Computed values

| compound | symmetry | functional | remark | H2 dissociation barrier from the adsorbed state, with energies and relaxed structures from a machine-learned interatomic potential [eV] | ETS for H2 dissociation (relaxed and evaluated with an ML potential) [eV] |
|---|---|---|---|---|---|
| Nb3Cr3C(111) slab | Fd-3m | PET-MAD, on structures that it relaxed and DFT didn't | on the Nb side of (111), next to Nb | 0.04 | -0.27 |